DFT results

GGA-PBEsol gives AgAlSeTe (I212121) a ΔE<sub>f</sub> of -0.42 eV per atom.

rev-vdW-DF2 predicts that Mo<sub>5</sub>S<sub>6</sub>Se<sub>4</sub> (Cm, No. 8) (remark: doubtful: it includes the strain energy of another functional's geometry) has a ΔE<sub>f</sub> of -0.89 eV per atom.